Computed values

compound	symmetry	case	functional	remark	result
zinc-blende SiGe	F-43m	interstitial Pd, an ordered alloy, in the lowest form on its migration path	HSE	not checked against measurements	V_rel (q = 0) 10.0 Å3
SiH3SiHSiH3 adsorbed on the Si-terminated (111) face of CoSi2 after preadsorption of 6.3 CH2CHCH2 species per nm²	-	1.12 nm² cell	rev-vdW-DF2	the surface itself rearranges; an adsorbed state may be short-lived; the search may have missed a lower arrangement of the layer	length of the longest Si-H bond within the adsorbed species 1.50 angstrom; r(Si–Si) within the adsorbate 2.34 angstrom
InP(100)-(2×2), ending in P dimers with one H each	-	surface P atom (bonded to P and 2 In; level with the surface's top heavy atom; one of 4 alike)	PBEsol ΔSCF on r2SCAN+rVV10 geometries	its lab check passed, but had no case like this	binding energy E_b of the phosphorus 2p3/2 level with respect to the vacuum level on a scale anchored to one measured peak 133.55 eV; P 2p3/2 BE shift from the substrate signal 0.20 eV
clean (111) facet of Cu	-	trimethoxy(propyl)silane adsorbed, 1.48 nm² cell	r2SCAN+rVV10	-	change in the cell's dipole moment on adsorption (positive if its positive end points outward) 0.82 e Å; change in work function upon adsorption -1.00 eV; zero-point energy correction to the adsorption energy 0.00 eV; harmonic entropy change of adsorption, ΔS_ads(250 °C, 1 bar) -204 J/(mol K)
bare TiN(100)	-	ordered monolayer of the sulfonic acid C12H26O3S (R-SO3H → RSO3* + ½ H2, R = dodecyl), 3.74 molecules per nm², 1 per cell	rev-vdW-DF2	not checked against measurements	SAM formation energy per molecule vs the unfunctionalized surface and gas-phase precursor (negative if exothermic) -3.46 eV; areal reaction energy ΔE/A (uncoated surface and gas as reference, ΔE < 0 favorable) -12.9 eV/nm²; surface work function prior to functionalisation 3.20 eV
amorphous phase of In-Ga-Zn-O with 1:3:2 cation stoichiometry	-	In atom (bonded to 6 O at 2.10 to 2.26 Å), defect-free, quenched sample 2	r²SCAN	such values missed their lab check, which had only other elements; a learned potential made the glass	¹¹⁵In quadrupolar coupling constant C_Q -156 MHz; electric-field-gradient (EFG) asymmetry η 0.45
neutral Be atom interacting with a neutral Ba atom in vacuum	-	lowest electronic state found, the interaction energy over the bare nuclei's repulsion	scalar-relativistic r2SCAN	not checked against measurements	screening function at r = 0.4 Å 0.113; screening function at r = 0.45 Å 0.0947; screening function at r = 0.5 Å 0.0799; screening function at r = 0.6 Å 0.0569; screening function at r = 0.7 Å 0.0412; screening function at r = 0.8 Å 0.0307
reaction 4 RuCp2(g) + 26 Al(CH3)2Cl(g) → Ru4Al13(s) + 13 Al(CH3)Cl2(g) + 20 C2H2(g) + 39 CH3(g)	-	-	rev-vdW-DF2	this method missed its lab check, putting depositions too far uphill	reaction energy (electronic) 105.85 eV; free energy of reaction, ΔG_r, at 200 °C and a partial pressure of 1 bar for each gas 71.87 eV; free energy of reaction, ΔG_r, at 300 °C and a partial pressure of 1 bar for each gas 65.84 eV; free energy of reaction, ΔG_r, at 400 °C and a partial pressure of 1 bar for each gas 59.82 eV